First-principles data

When a (010) film of Ca6Pd5Ag (about 15 Å thick ({110} on the underlying cubic axes), with La for the outermost Ca) is calculated with PBEsol, the density of states within about 0.2 eV of the Fermi energy is 0.631 states/eV per atom.